formula  symmetry  functional  result
Ti2CrPt intermetallic  P4/mmm  DFT (r2SCAN)  interband ε2 (0.5 eV) 48; interband ε2 (0.75 eV) 38; interband ε2 (1 eV) 31; interband ε2 (1.25 eV) 30; interband ε2 (1.5 eV) 32; interband ε2 (2 eV) 22
V6NiSb  Pm-3  DFT (r2SCAN)  interband ε2 (0.5 eV) 74; interband ε2 (0.75 eV) 64; interband ε2 (1 eV) 49; interband ε2 (1.25 eV) 60; interband ε2 (1.5 eV) 59; interband ε2 (2 eV) 29
yttrium nickel germanide (YNi2Ge)  P6_3/mmc  DFT (r2SCAN)  interband ε2 (0.5 eV) 43; interband ε2 (0.75 eV) 16; interband ε2 (1 eV) 9.3; interband ε2 (1.25 eV) 8.7; interband ε2 (1.5 eV) 11; interband ε2 (2 eV) 11
Sc5Rh6In  Immm  DFT (r2SCAN)  interband ε2 (0.5 eV) 101; interband ε2 (0.75 eV) 58; interband ε2 (1 eV) 47; interband ε2 (1.25 eV) 31; interband ε2 (1.5 eV) 20; interband ε2 (2 eV) 11
LaCu2GaAl intermetallic  I-4m2  DFT (r2SCAN)  interband ε2 (3 eV) 9.5; interband ε2 (5 eV) 7.7
Ca3Mg3Ga8 intermetallic  Immm  DFT (r2SCAN)  interband ε2 (3 eV) 18; interband ε2 (5 eV) 4.5
Ba3Ge2Bi3  C2/m  r2SCAN+rVV10  interband ε2 (3 eV) 9.7; interband ε2 (5 eV) 7.0
EuPdTl2  Cmcm  DFT (r2SCAN)  interband ε2 (0.5 eV) 71; interband ε2 (0.75 eV) 48; interband ε2 (1 eV) 37; interband ε2 (1.25 eV) 31; interband ε2 (1.5 eV) 20; interband ε2 (2 eV) 18